Computed values

Within r2SCAN meta-GGA, the Σ29 (423)[11-2] symmetric tilt grain boundary in bcc Mo is found to have a shortest Mo-Mo distance of 2.39 Å.
Within r2SCAN meta-GGA, the (211) twin in C11b-type MoSi₂ is found to have a shortest Mo-Mo distance of 3.13 Å, a shortest Mo-Si distance of 2.45 Å and a shortest Si-Si distance of 2.41 Å.
the (415̄2) boundary between twin-related grains of WC-type MoP was studied in r2SCAN meta-GGA, where its shortest Mo-Mo distance equals 2.64 Å, its shortest Mo-P distance equals 2.35 Å and its shortest P-P distance equals 2.19 Å.